Simulation summary

HSE06 predicts that SeOF2 (Pca21) has a calculated electronic band gap of 5.54 eV.